Computed values

Calculations on Ti6Ga2N (space group Fm-3m) with optB88-vdW yield a density of states within about 0.2 eV of the Fermi level of 1.352 states/eV per atom.

Calculations on W₂Si₃C₅ (space group Imm2) (uniaxial ε_[010] = +3%, ε⊥ = 0) with r²SCAN yield a density of states within about 0.2 eV of the Fermi level of 0.358 states/eV per atom, an energy relative to the unstrained cell of 11.86 meV/atom and a uniaxial stress, positive in tension of 10.75 GPa.

With r²SCAN, we obtain for NiPtIn3 (space group P2/m) (on the lattice of PtAuIn3) a density of states within about 0.2 eV of the Fermi level of 0.339 states/eV per atom.

Calculations on Ni₂U (space group Cmcm) with optPBE-vdW yield a density of states within about 0.2 eV of the Fermi level of 2.030 states/eV per atom.

Calculations on Al₂ZnNi₃ (space group P4/mmm) with vdW-DF-C09 yield a density of states within about 0.2 eV of the Fermi level of 0.461 states/eV per atom.

With WC, we obtain for Pb₄AlAu₃Sr₂ (space group P4̄m2) a density of states within about 0.2 eV of the Fermi level of 0.392 states/eV per atom.

Calculations on SrAuBi (space group I41md) with GGA-PBEsol yield a density of states within about 0.2 eV of the Fermi level of 0.427 states/eV per atom and an energy relative to the P-6m2 structure of 36.39 meV/atom.

With r²SCAN, we obtain for CdPd₂ (space group P6₃/mmc) a density of states within about 0.2 eV of the Fermi level of 0.302 states/eV per atom.

With GGA-PBEsol, we obtain for Sn₂NbSe₂Te₄ (space group P3m1) a density of states within about 0.2 eV of the Fermi level of 0.746 states/eV per atom.

Calculations on B2 ZnO with PBEsol+U yield a density of states within about 0.2 eV of the Fermi level of 0.270 states/eV per atom and a mean Fermi velocity of 1.481 10⁵ m/s.

With DFT-LDA, we obtain for GaZnCuIr (space group I4̄m2) (biaxial ε∥ = +1.2%, (001) plane) a density of states within about 0.2 eV of the Fermi level of 0.334 states/eV per atom and a mean Fermi velocity of 7.045 10⁵ m/s.

Calculations on FeWV₆ (space group Amm2) (biaxial ε∥ = +1%, (001) plane) with r²SCAN yield a density of states within about 0.2 eV of the Fermi level of 1.021 states/eV per atom, an energy relative to the unstrained cell of 1.883 meV/atom and a mean in-plane stress, positive in tension of 2.536 GPa.

With SCAN+rVV10, we obtain for MoW2Se3Te3 (space group P3m1) a density of states within about 0.2 eV of the Fermi level of 0.296 states/eV per atom.

Calculations on AgPtF₄ (space group C2/m) with AM05 yield a density of states within about 0.2 eV of the Fermi level of 0.849 states/eV per atom.

With optB88-vdW, we obtain for NbTi₂N₃ (space group Immm) a density of states within about 0.2 eV of the Fermi level of 0.445 states/eV per atom.

Calculations on V (space group Im3̄m) (+2.25% [111] uniaxial strain) with GGA-PBEsol yield a density of states within about 0.2 eV of the Fermi level of 1.754 states/eV per atom, a mean Fermi velocity of 4.001 10⁵ m/s, an energy relative to the unstrained cell of 0.661 meV/atom and a uniaxial stress, positive in tension of 1.540 GPa.